We ran RS-DDH on cubic SnSr6S8 [Fm-3m] (fixed Ca6SnS8 cell) and found that its calculated E_gap is 2.45 eV.
When tetragonal Ag8TaSc [P4/m] is calculated with optB88-vdW, the formation energy is 0.04 eV per atom.
When tetragonal tin dioxide [I4/m] (fixed PbO2 cell) is calculated with SevenNet-0+D3(BJ) (machine-learned potential), the softest optical mode frequency at q = 0 (negative if unstable) is 76.89 cm-1.
We ran r²SCAN on epsilon-tetramanganese nitride (pressurized to 3 GPa) and found that its magnetic moment is 2.76 μ_B/atom. Experiment gives Mn4N (fcc, Pm-3m) at ambient pressure a saturation moment per atom of 0.228 μB.
When tetragonal AgCd2Fe [P4/mmm] (+3% biaxial strain parallel to (001)) is calculated with PBEsol, the DOS near EF (about ±0.2 eV) is 0.581 states/eV per atom, the mean Fermi velocity ⟨vF⟩ is 5.088 10⁵ m/s, the spin polarization around the Fermi energy is -44.77 %, the largest local magnetic moment (spin contribution) is 2.666 μ_B, the strain-induced change in total energy is 4.414 meV atom⁻¹ and the average in-plane normal stress (+ tensile, − compressive) is 1.475 GPa.
We ran r²SCAN on rhombohedral AgScS2 [R-3m] and found that its formation energy is -1.44 eV per atom.
We ran HSE06 on orthorhombic Ga5ZnNb2 [Cmmm] and found that its DOS near EF (about ±0.2 eV) is 0.234 states/eV per atom.
When tetragonal ordered Sc0.5Ga0.5N [P4/nmm] is calculated with LDA, the cell volume per atom is 10.1 Å3/atom.
When monoclinic Ba4SbICl4 [Cm] (uniaxial strain ∥ [010]: +1%) is calculated with rev-vdW-DF2, the calculated minimum vertical band gap is 1.625 eV.
We ran r2SCAN+rVV10 on trigonal Hf2ZrSSe5 [P3m1] (remark: without LO-TO splitting) and found that its highest Γ-point phonon frequency is 319 cm-1.
We ran PET-OMAD-S (machine-learned potential) on W3TaSi8 [P4/mmm] (remark: without LO-TO splitting) and found that its highest Γ-point phonon frequency is 423 cm-1.
We ran PBEsol on tetragonal Al3NiPd2 [P4/mmm] and found that its resistivity ρ at 300 K is 8.3 μΩ·cm.